First-principles data

Formula  Symmetry  Functional  Electron effective mass [m0]
Hg5Re2O10  P21/c  r2SCAN+rVV10  0.40